DFT results

| Formula | Case | Theory | Remark | Reaction energy E_rxn, non-interacting separate adsorbates [eV] |
|---|---|---|---|---|
| reaction Ir(EtCp)(cod)* → Ir(cyclo[CCH2CH2CHCHCH2CH2CH])(EtCp)* + H* on Ir(100) | cod: 1,5-cyclooctadiene | r²SCAN+rVV10//rev-vdW-DF2 | this method puts whole depositions too far uphill; an adsorbate's ring lies on the surface, and has nearly left its metal | -3.99 |